1. ZnCdS₂ in R3m, in the unit cell of CdZnSe₂: HSE06@PBE theoretical band gap 1.81 eV
2. InSe, 2D slab: PBE+D3(BJ) mean electron effective mass 0.18 m_e
3. CaSnHf2O6 in P4/mmm, at 2 GPa: PBEsol lattice constant a 4.080 Å, lattice constant c 8.169 Å, density 7.470 g/cm³, mean distance to the nearest neighbour 2.202 Å, mean distance from the Ca site to its 12 nearest neighbours 2.851 Å
4. MoSnSe₂Te₂, 2D slab: HSEsol theoretical band gap 0.00 eV
5. HgBr in I4/mmm: r2SCAN+D3(BJ) lattice constant a 4.643 Å, lattice constant c 11.29 Å, density 7.652 g/cm³, mean distance to the nearest neighbour 2.588 Å; vs measured: a = 4.65, c = 11.1 Å (tetragonal, single crystal), density = 7.51 g/cm³
6. MnPt₂O₄ in Fd3̄m: r2SCAN net magnetic moment 0.43 μB/atom
7. MnRb₂F₆ in Fm3̄m, ε_biax = -0.8% in the (111) plane: HSEsol net magnetic moment 0.33 μB/atom
8. Sr4AgCuO8 in C2/m, -1.5% biaxial strain in the (001) plane: MACE-MPA-0 (machine-learned potential) energy relative to the unstrained cell 4.002 meV/atom, mean in-plane stress, positive in tension -3.074 GPa
9. Fe2PtPd in P4/mmm, -1% biaxial strain in the (100) plane: PBEsol volume 13.2 Å³/atom
10. AlIn₅N₆ in P31m: SCAN hole mass (harmonic mean over directions) 0.234 m_e
11. InScN2 in P3m1: MACE-MPA-0 (machine-learned potential) formation energy -0.82 eV/atom
12. Sc₂CuNaTe₄ in P4/mmm: AM05 volume 25.1 Å³/atom
13. LiNaAsPN₄ in I4̄, uniaxial strain ε = -0.75% along [001]: LDA theoretical smallest direct gap 4.159 eV
14. GaSc₃N₄ in Cmmm: PBE density 4.867 g/cm³, mean distance to the nearest neighbour 2.204 Å, lattice constant a 6.243 Å, lattice constant b 9.042 Å, lattice constant c 3.151 Å, mean distance from the Ga site to its 6 nearest neighbours 2.222 Å
15. GaAlWO6 in P-421m: LDA hole mass (harmonic mean over directions) 1.713 m_e
16. CoNd₂O₄ in I4/mmm: PBE (remark: doubtful) density of states within about 0.2 eV of the Fermi level 0.770 states/eV per atom, spin polarisation near the Fermi level 3.54 %
17. BiGaNi₂ in Pmn2₁, ε_biax = -0.8% in the (001) plane: MACE-MPA-0 (machine-learned potential) volume 16.2 Å³/atom
18. Fe₂BiAlO₆ in R3: r2SCAN+rVV10 theoretical band gap 0.00 eV
19. RbI in P63/mmc, at 1 GPa: PBE+D3 bulk modulus 13 GPa; vs measured: RbI (NaCl structure, Fm-3m) at ambient pressure: bulk modulus = 10.49 GPa (ultrasonic)
20. Cu₄SiCO₆ in C2, at 8 GPa: HSEsol theoretical smallest direct gap 3.043 eV
21. V₃TaO₈ in Cmmm, in the unit cell of TaNb₃O₈: PBE net magnetic moment 0.33 μB/atom
22. hexagonal VB₂, ε_biax = -3% in the (0001) plane: PBE strain normal to the (0001) plane 1.713 %
23. SnSSe, 2D slab: PBEsol+D3(BJ) (remark: doubtful) electron affinity 5.51 eV
24. HgPbS₂ in R3̄m: PBE (remark: doubtful: the gap is so narrow that the bands may be crossed or inverted) theoretical smallest direct gap 0.922 eV
25. Be₂TlBO₃F₂ in R32: HSE06 theoretical band gap 5.81 eV
26. Zn₄Pb₄S₇Se in Cm: PET-OMat-S (machine-learned potential) volume 25.0 Å³/atom
27. Mo₄SSeTe₆ in P3m1: rev-vdW-DF2 lattice constant a 3.457 Å, lattice constant c 27.44 Å, density 7.369 g/cm³, mean distance to the nearest neighbour 2.652 Å
28. InPO₄ in Pnma, uniaxial strain ε = -2.4% along [010]: r2SCAN energy relative to the unstrained cell 3.462 meV/atom, uniaxial stress, positive in tension -3.364 GPa
29. WSnO₅ in Pm, ε_biax = -0.8% in the (001) plane: HSE06 theoretical smallest direct gap 2.439 eV
30. Sn₄Fe₃Ru in R3: TPSS net magnetic moment 0.58 μB/atom
31. SnGa₂NiO₆ in P6̄m2: PBEsol volume 11.1 Å³/atom
32. Cu₂S in P4₃2₁2, uniaxial strain ε = +1% along [110]: r2SCAN+D3(BJ)-ATM mean electron effective mass 0.29 m_e